Computed values

* Mg₃Hf₃Ni₅Pd intermetallic (space group Cmm2): SOGGA N(E) within ~0.4 eV of EF 0.609 states/eV per atom, mixing enthalpy with respect to P4/mmm MgHfPd₂ and P4/mmm MgHfNi₂ 3.127 meV per atom
* Y4HfZrN6 (space group C2/m), -1.2% biaxial strain in the (001) plane: HSEsol+SOC N(E) within ~0.4 eV of EF 0.154 states/eV per atom, strain-induced change in total energy 5.628 meV per atom, mean in-plane normal stress in the tension-positive convention -5.857 GPa
* Co₅PtNi₂ intermetallic (space group I4/mmm): LDA N(E) within ~0.4 eV of EF 1.242 states/eV per atom, near-EF spin polarization -57.12 %, largest single-site spin moment (m_max) 1.752 μ_B
* Sr₂MgAlIn₂ intermetallic (space group Cm): r²SCAN N(E) within ~0.4 eV of EF 0.394 states/eV per atom, highest Γ-point phonon frequency of the simulation cell 238.2 cm⁻¹, mixing enthalpy with respect to Cm Sr₂MgIn₃ and Cm Sr₂MgAl₃ -6.635 meV per atom